{"formula": "Rb2Cu2HfTe4", "sg": "#12", "xc": "DFT-r2SCAN", "unit cell dimension a [Å]": 15.71, "lattice constant b [Å]": 4.216, "unit cell dimension c [Å]": 8.586, "ρ [g/cm^3]": 6.100, "mean NN distance [Å]": 2.890, "lattice angle β of the conventional cell [deg]": 109.1}
{"formula": "Ru2CuAl6", "sg": "#12", "xc": "DFT-r2SCAN", "unit cell dimension a [Å]": 8.950, "lattice constant b [Å]": 3.135, "unit cell dimension c [Å]": 9.435, "ρ [g/cm^3]": 5.725, "mean NN distance [Å]": 2.574, "lattice angle β of the conventional cell [deg]": 110.4}
{"formula": "TaVIr10", "sg": "Imm2", "case": "+1.2% biaxial strain in the (001) plane", "xc": "DFT-r2SCAN", "unit cell dimension a [Å]": 8.366, "lattice constant b [Å]": 8.867, "unit cell dimension c [Å]": 4.732, "ρ [g/cm^3]": 20.38, "mean NN distance [Å]": 2.703, "distance from tantalum to the closest atom in its first coordination shell [Å]": 2.751}
{"formula": "Cu7Ge", "sg": "#225", "xc": "DFT-r2SCAN", "unit cell dimension a [Å]": 7.248, "ρ [g/cm^3]": 9.026, "mean NN distance [Å]": 2.563}
{"formula": "Hf5ZrSe8", "sg": "#1", "case": "-1% uniaxial deformation along [001]", "xc": "DFT-r2SCAN", "unit cell dimension a [Å]": 7.310, "lattice constant b [Å]": 7.321, "unit cell dimension c [Å]": 7.354, "ρ [g/cm^3]": 8.743, "mean NN distance [Å]": 2.664, "distance from selenium to the closest atom in its first coordination shell [Å]": 2.627}
{"formula": "H6InGaN2F6", "sg": "#8", "xc": "DFT-r2SCAN", "unit cell dimension a [Å]": 9.738, "lattice constant b [Å]": 5.692, "unit cell dimension c [Å]": 5.700, "ρ [g/cm^3]": 3.496, "mean NN distance [Å]": 1.471, "lattice angle β of the conventional cell [deg]": 90.68}
{"formula": "BaSrPdAg3Ga4", "sg": "#24", "case": "+3% uniaxial deformation along [001]", "xc": "DFT-r2SCAN", "unit cell dimension a [Å]": 6.300, "lattice constant b [Å]": 6.395, "unit cell dimension c [Å]": 22.12, "ρ [g/cm^3]": 6.961, "mean NN distance [Å]": 2.782, "distance from palladium to the closest atom in its first coordination shell [Å]": 2.577}
{"formula": "BaCaMn4As4", "sg": "Pm", "case": "-1% biaxial strain in the (001) plane", "xc": "DFT-PBEsol", "unit cell dimension a [Å]": 6.819, "lattice constant b [Å]": 3.717, "unit cell dimension c [Å]": 7.370, "ρ [g/cm^3]": 6.218, "mean NN distance [Å]": 2.530, "distance from calcium to the closest atom in its first coordination shell [Å]": 3.010}
{"formula": "HfSn2S5Se", "sg": "#8", "case": "P = 0.5 GPa", "xc": "r2SCAN+rVV10", "unit cell dimension a [Å]": 13.55, "lattice constant b [Å]": 3.664, "unit cell dimension c [Å]": 8.646, "ρ [g/cm^3]": 5.235, "mean NN distance [Å]": 2.561, "distance from tin to the closest atom in its first coordination shell [Å]": 2.553}
{"formula": "LiNaAl2Se4", "sg": "Fmm2", "xc": "DFT-HSE06", "unit cell dimension a [Å]": 7.832, "lattice constant b [Å]": 7.833, "unit cell dimension c [Å]": 12.94, "ρ [g/cm^3]": 3.346, "mean NN distance [Å]": 2.479}
{"formula": "TlMnOSe", "sg": "#129", "xc": "DFT-r2SCAN", "unit cell dimension a [Å]": 4.163, "unit cell dimension c [Å]": 10.11, "ρ [g/cm^3]": 6.716, "mean NN distance [Å]": 2.409}
{"formula": "Pt2ZnGe2", "sg": "#164", "xc": "DFT-r2SCAN", "unit cell dimension a [Å]": 4.329, "unit cell dimension c [Å]": 5.172, "ρ [g/cm^3]": 11.88, "mean NN distance [Å]": 2.549, "distance from platinum to the closest atom in its first coordination shell [Å]": 2.516, "longest Pt–X distance (X = first-shell neighbor) [Å]": 2.678}
{"formula": "paraelectric barium aluminate", "case": "+1.2% uniaxial deformation along [0001]", "xc": "DFT-HSE06", "unit cell dimension a [Å]": 5.196, "unit cell dimension c [Å]": 8.994, "ρ [g/cm^3]": 4.032, "mean NN distance [Å]": 1.917, "distance from barium to the closest atom in its first coordination shell [Å]": 2.906, "longest Ba–X distance (X = first-shell neighbor) [Å]": 3.000, "observed": "unstrained BaAl2O4 (H2_8, P6322): a = 5.22, c = 8.78 Å; unstrained BaAl2O4 (P63): density 3.99 g/cm³"}
{"formula": "RuFeIr6", "sg": "#123", "xc": "DFT-PBEsol", "unit cell dimension a [Å]": 3.792, "unit cell dimension c [Å]": 7.583, "ρ [g/cm^3]": 19.95, "mean NN distance [Å]": 2.675}
{"formula": "Pd4InGa5", "sg": "#8", "xc": "DFT-PBEsol", "unit cell dimension a [Å]": 12.86, "lattice constant b [Å]": 4.265, "unit cell dimension c [Å]": 7.409, "ρ [g/cm^3]": 8.866, "mean NN distance [Å]": 2.567, "lattice angle β of the conventional cell [deg]": 124.9}
{"formula": "Cr2Pd3Pt5", "sg": "#6", "case": "ferromagnetic configuration", "xc": "DFT-r2SCAN", "unit cell dimension a [Å]": 6.171, "lattice constant b [Å]": 3.920, "unit cell dimension c [Å]": 6.171, "ρ [g/cm^3]": 15.56, "mean NN distance [Å]": 2.741, "lattice angle β of the conventional cell [deg]": 90.17}
{"formula": "V3Ru2Fe", "sg": "#123", "case": "P = 12 GPa", "xc": "DFT-PBEsol", "unit cell dimension a [Å]": 2.909, "unit cell dimension c [Å]": 8.566, "ρ [g/cm^3]": 9.412, "mean NN distance [Å]": 2.487, "average first-shell bond length around the V site [Å]": 2.627}
{"formula": "C10H12O8", "sg": "#2", "case": "P = 3 GPa", "xc": "r2SCAN+D3(BJ)", "unit cell dimension a [Å]": 4.641, "lattice constant b [Å]": 6.785, "unit cell dimension c [Å]": 8.292, "ρ [g/cm^3]": 1.761, "mean NN distance [Å]": 1.165, "distance from carbon to the closest atom in its first coordination shell [Å]": 1.080}
{"formula": "MnCoNi2", "sg": "#47", "case": "(001) plane strained biaxially by +1.5%", "xc": "DFT-PBEsol", "unit cell dimension a [Å]": 2.499, "lattice constant b [Å]": 3.556, "unit cell dimension c [Å]": 4.899, "ρ [g/cm^3]": 8.821, "mean NN distance [Å]": 2.424, "distance from nickel to the closest atom in its first coordination shell [Å]": 2.398}
{"formula": "Cs2KTiF6", "sg": "#225", "xc": "DFT-r2SCAN", "unit cell dimension a [Å]": 9.094, "ρ [g/cm^3]": 4.122, "mean NN distance [Å]": 2.290, "observed": "a = 9.12 Å (cubic elpasolite)"}
{"formula": "W4BC", "sg": "P2/c", "case": "+0.75% biaxial strain in the (100) plane", "xc": "DFT-r2SCAN", "unit cell dimension a [Å]": 4.693, "lattice constant b [Å]": 6.168, "unit cell dimension c [Å]": 5.334, "ρ [g/cm^3]": 16.31, "mean NN distance [Å]": 2.129, "distance from tungsten to the closest atom in its first coordination shell [Å]": 2.111}
{"formula": "AgAl3", "sg": "#59", "xc": "DFT-r2SCAN", "unit cell dimension a [Å]": 2.900, "lattice constant b [Å]": 3.988, "unit cell dimension c [Å]": 11.17, "ρ [g/cm^3]": 4.855, "mean NN distance [Å]": 2.762}
{"formula": "Y4PtGa3", "sg": "#44", "case": "P = 2 GPa", "xc": "DFT-r2SCAN", "unit cell dimension a [Å]": 3.933, "lattice constant b [Å]": 4.304, "unit cell dimension c [Å]": 21.63, "ρ [g/cm^3]": 6.892, "mean NN distance [Å]": 2.817, "distance from platinum to the closest atom in its first coordination shell [Å]": 2.762}
{"formula": "Sc3Ni", "sg": "#63", "case": "(001) plane strained biaxially by -3%", "xc": "DFT-r2SCAN", "unit cell dimension a [Å]": 3.226, "lattice constant b [Å]": 10.84, "unit cell dimension c [Å]": 9.216, "ρ [g/cm^3]": 3.989, "mean NN distance [Å]": 2.572, "distance from scandium to the closest atom in its first coordination shell [Å]": 2.553}